Computed values

SiO₂ [P1, triclinic], uniaxial strain ∥ [100]: -1%; DFT (r2SCAN); energy relative to the unstrained cell 0.704 meV/atom; uniaxial stress, positive in tension -1.121 GPa
CrCo₂Ge Heusler alloy, (110) plane strained biaxially by -4.5%, remaining dimensions unchanged; PET-OMat-S (machine-learned potential); energy relative to the unstrained cell 78.31 meV/atom; mean in-plane stress, positive in tension -26.61 GPa
SiCl₃ [R-3, rhombohedral], -1.6% equibiaxial strain in (0001); r2SCAN+D3(BJ); energy relative to the unstrained cell 1.663 meV/atom; mean in-plane stress, positive in tension -0.414 GPa
GeSi₇ [Cm, monoclinic], (010) plane strained biaxially by +1.6%, remaining dimensions unchanged; Tersoff (force field); energy relative to the unstrained cell 7.156 meV/atom; mean in-plane stress, positive in tension 3.417 GPa